Within r²SCAN with semicore states, an O atom (bonded to 3 Ga at 1.87 to 2.09 Å) in amorphous In-Ga-Zn oxide (In:Ga:Zn = 1:4:1) (defect-free, quenched sample 4) (remark: such values missed their lab check; a learned potential made the glass) is found to have a quadrupole coupling C_Q of ¹⁷O of 5.11 MHz.